Simulation summary

At the r2SCAN level, tetragonal TiPd12In3 in P4/mmm shows a volume of 15.7 A^3/atom.

At the r2SCAN+rVV10 level, orthorhombic Na2CdTe2 in Ibam shows a volume of 30.7 A^3/atom.